DFT results

Crystal & Symmetry & Method & Result \\
\hline
TaWTe$_{4}$ & #8 & r2SCAN+rVV10 & elastic constant C$_{44}$ 43.7 GPa; elastic constant C$_{55}$ 18.3 GPa; elastic constant C$_{66}$ 33.6 GPa; elastic constant C$_{15}$ -1.2 GPa; elastic constant C$_{25}$ -2.1 GPa; elastic constant C$_{35}$ -38.6 GPa \\
YCuAu4Ga2 & R-3m & r²SCAN & elastic constant C$_{11}$ 181 GPa; elastic constant C$_{12}$ 100 GPa; elastic constant C$_{13}$ 86.5 GPa; elastic constant C$_{33}$ 116 GPa; elastic constant C$_{44}$ 23.8 GPa; elastic constant C$_{14}$ -16.3 GPa \\
MnFeN$_{2}$ & #122 & r²SCAN & elastic constant C$_{11}$ 219 GPa; elastic constant C$_{12}$ 144 GPa; elastic constant C$_{13}$ 137 GPa; elastic constant C$_{33}$ 211 GPa; elastic constant C$_{44}$ 74.8 GPa; elastic constant C$_{66}$ 68.6 GPa \\
InSbS & #12 & r2SCAN+rVV10 & elastic constant C$_{46}$ -0.6 GPa \\
C$_{10}$H$_{4}$N$_{2}$S$_{4}$ & #14 & r2SCAN+rVV10 & elastic constant C$_{11}$ 17.3 GPa; elastic constant C$_{12}$ 8.3 GPa; elastic constant C$_{13}$ 5.8 GPa; elastic constant C$_{22}$ 32.0 GPa; elastic constant C$_{23}$ 7.7 GPa; elastic constant C$_{33}$ 22.2 GPa \\
MgV$_{6}$Ge$_{6}$ & #191 & r²SCAN & elastic constant C$_{11}$ 278 GPa; elastic constant C$_{12}$ 95.7 GPa; elastic constant C$_{13}$ 73.0 GPa; elastic constant C$_{33}$ 262 GPa; elastic constant C$_{44}$ 79.2 GPa \\
ZrTiZn & P4/nmm & r²SCAN & elastic constant C$_{11}$ 140 GPa; elastic constant C$_{12}$ 92.3 GPa; elastic constant C$_{13}$ 78.6 GPa; elastic constant C$_{33}$ 155 GPa; elastic constant C$_{44}$ 62.4 GPa; elastic constant C$_{66}$ 38.2 GPa \\
Nb$_{5}$Zn & #123 & r²SCAN & elastic constant C$_{11}$ 233 GPa; elastic constant C$_{12}$ 153 GPa; elastic constant C$_{13}$ 123 GPa; elastic constant C$_{33}$ 252 GPa; elastic constant C$_{44}$ 25.5 GPa; elastic constant C$_{66}$ 55.9 GPa \\
HfTaMn$_{2}$ & #123 & r²SCAN & elastic constant C$_{11}$ 382 GPa; elastic constant C$_{12}$ 114 GPa; elastic constant C$_{13}$ 112 GPa; elastic constant C$_{33}$ 369 GPa; elastic constant C$_{44}$ 64.6 GPa; elastic constant C$_{66}$ 69.3 GPa \\
Fe$_{2}$TiO$_{5}$ & #15 & r2SCAN+U & elastic constant C$_{44}$ 97.1 GPa; elastic constant C$_{55}$ 91.7 GPa; elastic constant C$_{66}$ 86.0 GPa; elastic constant C$_{15}$ 32.2 GPa; elastic constant C$_{25}$ 14.7 GPa; elastic constant C$_{35}$ -11.5 GPa \\
SrY5Te6 & C2/m & r2SCAN+rVV10 & elastic constant C$_{44}$ 52.1 GPa; elastic constant C$_{55}$ 52.1 GPa; elastic constant C$_{66}$ 32.7 GPa; elastic constant C$_{15}$ -27.4 GPa; elastic constant C$_{25}$ 28.4 GPa; elastic constant C$_{35}$ -0.8 GPa \\
K2Zn3(SeO3)4 & C2/c & r²SCAN & elastic constant C$_{11}$ 45.3 GPa; elastic constant C$_{12}$ 18.0 GPa; elastic constant C$_{13}$ 19.4 GPa; elastic constant C$_{22}$ 61.2 GPa; elastic constant C$_{23}$ 21.8 GPa; elastic constant C$_{33}$ 63.1 GPa \\
Ti$_{3}$NbO$_{8}$ & #12 & r2SCAN+U & elastic constant C$_{11}$ 298 GPa; elastic constant C$_{12}$ 157 GPa; elastic constant C$_{13}$ 201 GPa; elastic constant C$_{22}$ 412 GPa; elastic constant C$_{23}$ 156 GPa; elastic constant C$_{33}$ 298 GPa \\
Na$_{2}$Sn(BO$_{3}$)$_{2}$ & #148 & r²SCAN & elastic constant C$_{11}$ 229 GPa; elastic constant C$_{12}$ 52.6 GPa; elastic constant C$_{13}$ 46.6 GPa; elastic constant C$_{33}$ 130 GPa; elastic constant C$_{44}$ 29.0 GPa; elastic constant C$_{14}$ -13.8 GPa \\
La$_{6}$Ge$_{2}$RuS$_{14}$ & #143 & r²SCAN & elastic constant C$_{11}$ 111 GPa; elastic constant C$_{12}$ 38.9 GPa; elastic constant C$_{13}$ 43.8 GPa; elastic constant C$_{33}$ 88.4 GPa; elastic constant C$_{44}$ 35.5 GPa; elastic constant C$_{14}$ -0.5 GPa \\
C$_{14}$H$_{28}$Eu$_{2}$N$_{4}$O$_{24}$ & #2 & r2SCAN+rVV10 & elastic constant C$_{24}$ 0.2 GPa; elastic constant C$_{25}$ -1.7 GPa; elastic constant C$_{26}$ 1.2 GPa; elastic constant C$_{34}$ -0.9 GPa; elastic constant C$_{35}$ -5.9 GPa; elastic constant C$_{36}$ -1.1 GPa \\